Computed values

According to r²SCAN+rVV10//rev-vdW-DF2, the reaction CH2C* → CH2* + C* on Mo/Si-terminated tetragonal MoSi2(110) (remark: not checked against measurements) has a reaction energy for separately adsorbed reactants and products of 0.34 eV.

At the rev-vdW-DF2//r²SCAN+rVV10 level, the reaction MoOCl4 → MoOCl3* + Cl* at a full inhibitor layer of trimethoxy(propyl)silane (bound by Si(nPr)(OMe)3 → SiC5H13O2* + CH2O* + ½ H2; 2.0 per nm²) on bare Mo(110) (1.54 nm² cell) (remark: not checked against measurements; the inhibitors move aside, over an unknown barrier) shows an energy of the adsorbed products relative to the separated reactants of -3.43 eV.

According to rev-vdW-DF2, the reaction CCHC(C)CHO* + O* → CCHC(C)CO* + OH* on the Ru(10-11) surface (remark: not checked against measurements) has a reaction energy for separately adsorbed reactants and products of 0.66 eV.

According to r²SCAN+rVV10, the reaction [C6H3N3]H* + RuO4 → [C6H3N3]ORuO2(OH)* at a full inhibitor layer of benzotriazole (bound by benzotriazole → C6H4N3* + ½ H2; 4.7 per nm²) on bare Cu(111) (1.48 nm² cell) (remark: not checked against measurements) has an energy of the adsorbed products relative to the separated reactants of -1.83 eV.